Task: estimate the SCAN result for YbScSi₂ (ytterbium scandium silicide) (Amm2) (remark: doubtful: it includes the strain energy of another functional's geometry).
Answer: formation energy per atom -0.68 eV/atom

Q: What does MACE-MPA-0+D3(BJ) (machine-learned potential) give for ordered Ge₀.₅Si₂.₅N₄ (R3̄m)?
A: The formation energy per atom is -0.99 eV/atom.

Q: What does r2SCAN+rVV10 give for intermetallic MnFePtNi (Pmmm) (remark: doubtful: it includes the strain energy of another functional's geometry)?
A: The formation energy per atom is -0.31 eV/atom.

Q: What does MACE-MPA-0 (machine-learned potential) give for ZrPtNi2Si4 (Pm) (remark: doubtful: it relaxed to a cell whose proportions differ from the given one's by over 8%)?
A: The formation energy per atom is -0.49 eV/atom.